First-principles data

hydroxylated monoclinic ZrO2(-111), with 4.5 bridging OH per nm², C atom (bonded to 2 H and 2 C; one of 2 alike) of intact adsorbed BuPO3H2, coverage 0.75 per nm² | r2SCAN+rVV10 (remark: at best metastable, as a reacted form is lower) | C-H bond length (min): 1.09 Å | maximum C–H bond length: 1.10 Å | shortest C-C bond distance: 1.52 Å | maximum C–C bond length: 1.53 Å | vertical position with respect to the top non-H surface atom prior to adsorption: 4.5 Å
α-cristobalite SiO₂(101) with 4.9 Q³ silanols/nm², C atom (in C7H9O3Ru; bonded to 2 H and 2 C) of the adsorbed product of the step O-Ru(EtCp)* + O3 → O-Ru(EtCpO3)* (earlier: Ru(EtCp)(dmpd) binds at O-H and loses dmpd as Hdmpd; dmpd = 2,4-dimethylpentadienyl), adsorbed at a surface density of 0.61 × 10¹⁴ per cm² | r2SCAN+rVV10 (remark: the product may have lower forms) | C-H bond length (min): 1.09 Å | maximum C–H bond length: 1.10 Å | shortest C-C bond distance: 1.50 Å | maximum C–C bond length: 1.52 Å | vertical position with respect to the top non-H surface atom prior to adsorption: 2.6 Å